monoclinic Al2S3 (space group No. 12) | r2SCAN | shortest distance between aluminum and a neighbouring atom 2.225 angstrom